A sheet of HfZrSe2Te2 was studied in DFT (PBEsol) (remark: doubtful: it includes the strain energy of another functional's geometry), where its mixing energy relative to isostructural HfSeTe and ZrSeTe sheets equals -0.379 meV per atom. Within SevenNet-0 (machine-learned potential), a free-standing 2D crystal of Hf₃ZrSe₄Te₄ (remark: doubtful: the cell and its end members may not have kept one structure) is found to have a mixing energy relative to isostructural HfSeTe and ZrSeTe sheets of -0.123 meV per atom.